1. SrAu2Al3 in C2/m: DFT-r2SCAN electrons per atom (filled shells, Au 5d) 9.6, band centre from the Fermi level (filled shells, Au 5d) -5.54 eV, electrons per atom (filled shells, Al 3p) 2.5, band centre from the Fermi level (filled shells, Al 3p) -3.35 eV
2. orthorhombic ScPdGa in Pnma, No. 62: DFT-r2SCAN electrons per atom (filled shells, Ga 4p) 2.5, band centre from the Fermi level (filled shells, Ga 4p) -2.66 eV
3. monoclinic FeCoAs4 in P2/m, No. 10: DFT-r2SCAN electrons per atom (filled shells, Fe 3d) 7.0, band centre from the Fermi level (filled shells, Fe 3d) -1.75 eV, electrons per atom (filled shells, Co 3d) 7.9, band centre from the Fermi level (filled shells, Co 3d) -2.30 eV, electrons per atom (filled shells, As 4s) 1.7, band centre from the Fermi level (filled shells, As 4s) -11.20 eV
4. LaRh2Al2 in I4/mmm: DFT-r2SCAN electrons per atom (filled shells, La 5d) 2.0, band centre from the Fermi level (filled shells, La 5d) -2.60 eV, electrons per atom (filled shells, La 4f) 0.2, band centre from the Fermi level (filled shells, La 4f) -1.82 eV, electrons per atom (filled shells, Rh 4d) 8.5, band centre from the Fermi level (filled shells, Rh 4d) -2.58 eV
5. monoclinic C11H13ClN2O2 in P21, No. 4: r²SCAN+rVV10 electrons per atom (filled shells, N 2p) 3.7, band centre from the valence band top (filled shells, N 2p) -7.38 eV, electrons per atom (filled shells, Cl 3p) 5.7, band centre from the valence band top (filled shells, Cl 3p) -1.88 eV
6. Ba2AuGaP in P21/m: r²SCAN+rVV10 electrons per atom (filled shells, Ba 5p) 6.0, band centre from the Fermi level (filled shells, Ba 5p) -14.15 eV, electrons per atom (filled shells, Au 5d) 9.7, band centre from the Fermi level (filled shells, Au 5d) -4.87 eV, electrons per atom (filled shells, Ga 4s) 1.5, band centre from the Fermi level (filled shells, Ga 4s) -6.46 eV
7. triclinic C11H18Cl2N4OZn in P-1, No. 2: r²SCAN+rVV10 electrons per atom (filled shells, C 2p) 2.8, band centre from the valence band top (filled shells, C 2p) -4.45 eV, electrons per atom (filled shells, O 2p) 5.0, band centre from the valence band top (filled shells, O 2p) -4.45 eV, electrons per atom (filled shells, Cl 3p) 5.7, band centre from the valence band top (filled shells, Cl 3p) -1.44 eV
8. tetragonal CuAu4Zn5 in P4/mmm, No. 123: DFT-r2SCAN electrons per atom (filled shells, Cu 3d) 9.8, band centre from the Fermi level (filled shells, Cu 3d) -3.34 eV, electrons per atom (filled shells, Au 5d) 9.8, band centre from the Fermi level (filled shells, Au 5d) -5.16 eV, electrons per atom (filled shells, Zn 3d) 10, band centre from the Fermi level (filled shells, Zn 3d) -7.89 eV
9. monoclinic Cu4Au5Ga2 in C2/m, No. 12: DFT-r2SCAN electrons per atom (filled shells, Ga 4p) 2.5, band centre from the Fermi level (filled shells, Ga 4p) -4.33 eV
10. orthorhombic Hf5Ru6In in Immm, No. 71: DFT-r2SCAN electrons per atom (filled shells, In 5p) 2.2, band centre from the Fermi level (filled shells, In 5p) -3.30 eV
11. Ca2RuRhGe2 in P-4m2: DFT-r2SCAN electrons per atom (filled shells, Ru 4d) 7.6, band centre from the Fermi level (filled shells, Ru 4d) -2.41 eV, electrons per atom (filled shells, Rh 4d) 8.5, band centre from the Fermi level (filled shells, Rh 4d) -2.95 eV, electrons per atom (filled shells, Ge 4s) 1.5, band centre from the Fermi level (filled shells, Ge 4s) -9.19 eV
12. hexagonal Nd2Ni12P7 in P-6, No. 174: DFT-r2SCAN electrons per atom (filled shells, Nd 5d) 2.6, band centre from the Fermi level (filled shells, Nd 5d) -3.47 eV, electrons per atom (filled shells, Ni 3d) 8.9, band centre from the Fermi level (filled shells, Ni 3d) -2.35 eV, electrons per atom (filled shells, P 3p) 3.8, band centre from the Fermi level (filled shells, P 3p) -5.20 eV
13. double perovskite Ba2MgTeO6: DFT-r2SCAN electrons per atom (filled shells, O 2p) 5.3, band centre from the valence band top (filled shells, O 2p) -1.92 eV
14. hexagonal Y3Mg3CuGa2 in P-62m, No. 189: DFT-r2SCAN electrons per atom (filled shells, Y 4d) 2.2, band centre from the Fermi level (filled shells, Y 4d) -1.46 eV, electrons per atom (filled shells, Cu 3d) 9.8, band centre from the Fermi level (filled shells, Cu 3d) -3.01 eV, electrons per atom (filled shells, Ga 4s) 1.3, band centre from the Fermi level (filled shells, Ga 4s) -6.12 eV
15. orthorhombic BaLaNi2 in Amm2, No. 38: DFT-r2SCAN electrons per atom (filled shells, Ba 5p) 5.9, band centre from the Fermi level (filled shells, Ba 5p) -13.86 eV, electrons per atom (filled shells, La 5d) 2.4, band centre from the Fermi level (filled shells, La 5d) -1.94 eV, electrons per atom (filled shells, La 4f) 0.2, band centre from the Fermi level (filled shells, La 4f) -1.63 eV
16. orthorhombic Li2Mn3SnO8 in Cmc21, No. 36: r²SCAN+U electrons per atom (filled shells, Mn 3d) 4.9, band centre from the valence band top (filled shells, Mn 3d) -4.19 eV, electrons per atom (filled shells, Sn 5s) 0.6, band centre from the valence band top (filled shells, Sn 5s) -7.28 eV, electrons per atom (filled shells, Sn 5p) 0.9, band centre from the valence band top (filled shells, Sn 5p) -4.92 eV
17. cubic TaIrCuGa in F-43m, No. 216: DFT-r2SCAN electrons per atom (filled shells, Ta 5d) 4.0, band centre from the valence band top (filled shells, Ta 5d) -3.15 eV, electrons per atom (filled shells, Ir 5d) 7.9, band centre from the valence band top (filled shells, Ir 5d) -3.56 eV, electrons per atom (filled shells, Cu 3d) 9.7, band centre from the valence band top (filled shells, Cu 3d) -3.33 eV
18. In6SnTe10 in C2: r²SCAN+rVV10 electrons per atom (filled shells, In 5s) 1.1, band centre from the valence band top (filled shells, In 5s) -6.02 eV, electrons per atom (filled shells, In 5p) 1.7, electrons per atom (filled shells, Sn 5s) 1.9, band centre from the valence band top (filled shells, Sn 5s) -5.72 eV, electrons per atom (filled shells, Sn 5p) 1.8
19. Zr4Fe2Al5 in P2/m: DFT-r2SCAN electrons per atom (filled shells, Zr 4d) 3.2, band centre from the Fermi level (filled shells, Zr 4d) -2.01 eV, electrons per atom (filled shells, Fe 3d) 6.8, band centre from the Fermi level (filled shells, Fe 3d) -2.32 eV, electrons per atom (filled shells, Al 3p) 2.2, band centre from the Fermi level (filled shells, Al 3p) -2.64 eV
20. trigonal La9Sn3C2 in P-3m1, No. 164: DFT-r2SCAN electrons per atom (filled shells, La 5d) 2.1, band centre from the Fermi level (filled shells, La 5d) -1.81 eV, electrons per atom (filled shells, La 4f) 0.2, band centre from the Fermi level (filled shells, La 4f) -1.55 eV, electrons per atom (filled shells, Sn 5s) 1.4, band centre from the Fermi level (filled shells, Sn 5s) -7.14 eV
21. CuFe(PO4)2 in P1: r²SCAN+U electrons per atom (filled shells, Cu 3d) 9.1, band centre from the Fermi level (filled shells, Cu 3d) -3.96 eV, electrons per atom (filled shells, Fe 3d) 5.6, band centre from the Fermi level (filled shells, Fe 3d) -5.81 eV, electrons per atom (filled shells, P 3p) 1.0, band centre from the Fermi level (filled shells, P 3p) -5.15 eV
22. monoclinic Sr3Co2CmO8 in Cm, No. 8: r²SCAN+U electrons per atom (filled shells, Co 3d) 7.0, band centre from the Fermi level (filled shells, Co 3d) -3.76 eV, electrons per atom (filled shells, Cm 6d) 1.2, band centre from the Fermi level (filled shells, Cm 6d) -2.88 eV, electrons per atom (filled shells, Cm 5f) 7.1, band centre from the Fermi level (filled shells, Cm 5f) -1.40 eV
23. monoclinic In3SnI5 in P21/c, No. 14: r²SCAN+rVV10 electrons per atom (filled shells, I 5p) 5.2, band centre from the valence band top (filled shells, I 5p) -2.16 eV
24. tetragonal Pd4CuIn3 in P4/mmm, No. 123: DFT-r2SCAN electrons per atom (filled shells, In 5p) 2.1, band centre from the Fermi level (filled shells, In 5p) -3.93 eV